{"compound": "Hf₄Te₃SH₄Br₄", "space_group": "#160", "method": "optPBE-vdW", "volume [Å3/atom]": 21.1}
{"compound": "ordered Mg₀.₂Zn₀.₈Zr", "space_group": "#123", "method": "GAM", "DOS within ~0.2 eV of EF [states/eV per atom]": 0.410}
{"compound": "1T-ZrTe₂", "space_group": "#164", "system": "Pd atom occupying a Zr lattice site, sublattice concentration 1/9", "method": "hybrid DFT (HSE06)", "remark": "doubtful: it includes the strain energy of another functional's geometry", "substitution energy E_sub [eV]": 2.91}
{"compound": "Na₂CrF₄", "space_group": "#14", "system": "(0 1 0)-oriented surface, 14.0-Å-thick slab", "method": "r2SCAN+rVV10", "EA [eV]": 1.03}
{"compound": "Ba5Ga2Al3Sn", "space_group": "P-6m2", "method": "DFT (PBEsol)", "stiffness matrix element C33 [GPa]": 69.08, "stiffness matrix element C44 [GPa]": 19.92, "ν_VRH": 0.227}
{"compound": "Ag4Al3", "space_group": "R3m", "system": "neutral Ag vacancy (site 4 of 4), 28-atom cell", "method": "DFT (r2SCAN)", "average outward relaxation of the first-neighbor shell around the defect [Å]": -0.027, "maximum host-atom displacement [Å]": 0.063}
{"compound": "Ga₆Al₃As₅TeSb₃", "space_group": "#157", "system": "middle dopant pair", "method": "DFT (LDA)", "theoretical E_gap (HOMO-LUMO) [eV]": 0.000}
{"compound": "InGa2N3", "space_group": "Pmn21", "system": "Pb substituting for In, 1 in 4", "method": "DFT (LDA)", "remark": "doubtful: it includes the strain energy of another functional's geometry", "substitution energy E_sub [eV]": 2.22}